DFT results

Crystal; Symmetry; Case; Theory; Remark; Result; measured
C15 Laves phase BaPd₂; -; -; PET-OMAD-S (machine-learned potential); -; cell volume per atom 20.7 Å^3/atom; -
Co4GaAl3; Pmmm; -; r2SCAN+rVV10; -; enthalpy of formation -0.46 eV atom⁻¹; -
FrScO₂; I-42d; -; DFT-PBEsol; -; "theoretical density 5.971 g/cc; mean nearest-neighbour (NN) spacing 2.268 Å; lattice constant a 6.163 Å; unit cell dimension c 8.785 Å; mean bond length between the Sc site and its 4 nearest neighbours 1.974 Å"; -
Ag4O3; I41/amd; -; DFT-PBEsol; -; lowest ω_opt(Γ) (< 0 if imaginary) 32.29 cm-1; -
Mo₄ZnSiC₂; P-6m2; -; PET-MAD-S 1.6 (machine-learned potential); -; "C44 127.2 GPa; isotropic Poisson ratio (VRH) 0.301; longitudinal sound velocity v_l (polycrystalline) 6.121 km s⁻¹; aggregate shear-wave velocity V_S 3.263 km s⁻¹; Debye characteristic temperature from elastic data 461.1 K"; -
BaZn₂AgGa; I4mm; -; PET-OMAD-S (machine-learned potential); -; "shear modulus (VRH average) 15.48 GPa; polycrystalline Young's modulus (Hill) 42.21 GPa; C11 86.10 GPa; C12 20.70 GPa; C13 45.47 GPa; C33 70.09 GPa"; -
SrCaHf₂N₄; P4mm; (001) biaxial strain, ε_∥ = +1.6%, ε_⊥ = 0; hybrid DFT (HSE06); -; calculated E_gap 2.63 eV; -
Eu₂Au₄ZnGaIn₂; C222; -; DFT (r2SCAN); -; "longitudinal sound velocity v_l (polycrystalline) 2.911 km s⁻¹; aggregate shear-wave velocity V_S 1.057 km s⁻¹; Debye characteristic temperature from elastic data 126.5 K"; -
Ag₂ZnSnS₂Se₂; Fmm2; -; DFT (r2SCAN); -; "theoretical density 5.256 g/cc; mean nearest-neighbour (NN) spacing 2.442 Å; lattice constant a 7.841 Å; cell parameter along the b axis 8.091 Å; unit cell dimension c 12.39 Å; mean bond length between the Sn site and its 4 nearest neighbours 2.498 Å"; -
Mg₅Li; P-62m; at the lattice parameters of Mg₅Zn; DFT (r2SCAN); -; resistivity ρ at 300 K 5.4 μΩ cm; -
rutile germanium oxide; P4₂/mnm; -; HSE12; -; calculated E_gap 4.32 eV; band gap = 4.68 eV (rutile)
InAl₂PAs₂; P3m1; uniaxially strained by +1% along [0001]; DFT-PBEsol; without LO-TO splitting; ω_max(Γ) 408 cm-1; -
RuIrGa₂; Fm-3m; -; DFT (r2SCAN); -; calculated E_gap 0.00 eV; -
boron monosulfide; Fmm2; -; PBEsol+D3(BJ); -; cell volume per atom 13.1 Å^3/atom; -
AgCu₂SbTe₄; I-42m; biaxial ε_∥ = +1.5%, (110) plane; DFT (r2SCAN); -; lowest ω_opt(Γ) (< 0 if imaginary) 39.65 cm-1; -
Zn₂GeSiN₄; I-42m; -; TM; -; effective mass of electrons 0.24 m0; -